| Formula | Symmetry | Functional | E_f [eV atom⁻¹] |
|---|---|---|---|
| ZnGaSe2 | Pnnm | r2SCAN+rVV10 | -0.67 |
| Al₅N₄ | P3m1, #156 | r²SCAN | -1.42 |